Simulation summary

Interstitial Ca in Ca3TeO6 in P21/c was studied in HSE06 hybrid DFT (remark: further charges may be stable), where its (0/2+) thermodynamic transition level above the valence band edge equals 3.72 eV and its (0/2+) thermodynamic transition level below the conduction band edge equals 1.73 eV.